DFT results

Compound, Symmetry, Functional, Remark, Energy of mixing from Ag3TiF7 and Na3TiF7 in the R3m structure [meV/atom]
sodium silver titanium fluoride Na2AgTiF7, Cm, GGA-PBEsol, doubtful: the cell and its end members may not have kept one structure, 9.186